Formula, Space group, Theory, Result
LaPd6Sn, "P4/mmm, No. 123", r2SCAN meta-GGA, nearest neighbours (Pd–Pd) 2.80 Å; nearest neighbours (Pd–Sn) 2.80 Å; nearest neighbours (La–Pd) 2.93 Å
Ga4Bi, Imma, r2SCAN meta-GGA, nearest neighbours (Ga–Ga) 2.67 Å; nearest neighbours (Ga–Bi) 2.87 Å
EuNiIn2, "Cmcm, No. 63", r2SCAN meta-GGA, nearest neighbours (Ni–In) 2.67 Å; nearest neighbours (Eu–Ni) 2.94 Å
Rb2K2ZnBi2, "R-3m, No. 166", r²SCAN+rVV10, nearest neighbours (Zn–Bi) 2.55 Å; nearest neighbours (K–Bi) 3.52 Å; nearest neighbours (Rb–Zn) 3.77 Å
CaGa2Te4, "Cccm, No. 66", r²SCAN+rVV10, nearest neighbours (Ga–Te) 2.62 Å; nearest neighbours (Ca–Te) 3.35 Å
NbPdGa2, P4/mmm, r2SCAN meta-GGA, nearest neighbours (Pd–Ga) 2.64 Å; nearest neighbours (Nb–Ga) 2.84 Å
Mg3TiIr4, "P4/mmm, No. 123", r2SCAN meta-GGA, nearest neighbours (Mg–Ir) 2.65 Å; nearest neighbours (Ti–Ir) 2.65 Å
CsPbVI6, "P1, No. 1", r²SCAN+U+rVV10, nearest neighbours (V–I) 2.75 Å; nearest neighbours (Pb–I) 3.15 Å; nearest neighbours (Cs–I) 3.66 Å
YbMgPd, "Pnma, No. 62", r2SCAN meta-GGA, nearest neighbours (Mg–Pd) 2.74 Å; nearest neighbours (Yb–Pd) 3.02 Å
TlAm2F8, "C2/m, No. 12", r2SCAN meta-GGA, nearest neighbours (Am–F) 2.27 Å; nearest neighbours (Tl–F) 2.86 Å
ZrRuAl, "Pnma, No. 62", r2SCAN meta-GGA, nearest neighbours (Ru–Al) 2.55 Å; nearest neighbours (Zr–Ru) 2.69 Å
NH4PH2S2, "Cmme, No. 67", r²SCAN+rVV10, nearest neighbours (N–H) 1.03 Å; nearest neighbours (H–P) 1.41 Å; nearest neighbours (P–S) 2.00 Å
Cu7V6O19, P-1, r²SCAN+U, nearest neighbours (V–O) 1.68 Å; nearest neighbours (Cu–O) 1.95 Å
Li2NpSnSe4, "P2/m, No. 10", r2SCAN meta-GGA, nearest neighbours (Np–Se) 2.79 Å; nearest neighbours (Li–Se) 2.83 Å; nearest neighbours (Sn–Se) 2.95 Å
HfMn2, R-3m, r2SCAN meta-GGA, nearest neighbours (Mn–Mn) 2.50 Å; nearest neighbours (Hf–Mn) 2.91 Å
VRhPtZn, P4mm, r2SCAN meta-GGA, nearest neighbours (V–Rh) 2.57 Å; nearest neighbours (Rh–Zn) 2.65 Å; nearest neighbours (Pt–Zn) 2.69 Å
CrNiPdPt, I-4m2, r2SCAN meta-GGA, nearest neighbours (Cr–Pd) 2.66 Å; nearest neighbours (Cr–Pt) 2.66 Å; nearest neighbours (Ni–Pd) 2.66 Å
YP5O14, P1, r2SCAN meta-GGA, nearest neighbours (P–O) 1.46 Å; nearest neighbours (Y–O) 2.27 Å
La3RuTe, "Pnma, No. 62", r²SCAN+rVV10, nearest neighbours (La–Ru) 2.43 Å; nearest neighbours (La–Te) 3.38 Å
C2H10Co2F4N2O6P2, "C2/c, No. 15", r²SCAN+rVV10, nearest neighbours (N–H) 1.03 Å; nearest neighbours (H–C) 1.09 Å; nearest neighbours (P–O) 1.51 Å; nearest neighbours (P–F) 1.58 Å; nearest neighbours (H–F) 1.68 Å; nearest neighbours (Co–F) 2.02 Å
C14H11BrClNO, "P-1, No. 2", r²SCAN+rVV10, nearest neighbours (H–O) 1.03 Å; nearest neighbours (C–H) 1.08 Å; nearest neighbours (C–N) 1.29 Å; nearest neighbours (C–O) 1.32 Å; nearest neighbours (C–C) 1.38 Å; nearest neighbours (C–Cl) 1.74 Å
TiW7, "P4/mmm, No. 123", r2SCAN meta-GGA, nearest neighbours (Ti–W) 2.74 Å; nearest neighbours (W–W) 2.74 Å
Tl3U2NpSe6, "C2/m, No. 12", r²SCAN+rVV10, nearest neighbours (U–Se) 2.94 Å; nearest neighbours (Np–Se) 2.95 Å; nearest neighbours (Tl–Se) 3.30 Å
MnGa2F6, "C2/c, No. 15", r²SCAN+U, nearest neighbours (Ga–F) 1.83 Å; nearest neighbours (Mn–F) 2.10 Å